Calculated properties

| compound | space group | theory | density of states at the Fermi energy including spin-orbit interaction [per eV per atom] |
|---|---|---|---|
| GeNb3Te6 | Pnma | r²SCAN+rVV10 | 0.33 |